Computed values

amorphous InGaZnO4 with a low mass density of 5.53 g cm⁻³, Ga atom (bonded to 4 O; 2.45 Å from the defect) at interstitial H (charge -1; as H on metal; nearest metals Ga at 1.5 Å, Ga at 2.5 Å, Zn at 2.8 Å, Ga at 3.3 Å and Ga at 3.4 Å) | LAK on r²SCAN geometries (remark: such values missed their lab check; a learned potential made the glass; usually not the lowest form at this charge; includes a lasting rearrangement of the glass) | ⁷¹Ga quadrupole coupling constant (C_Q) 11.7 MHz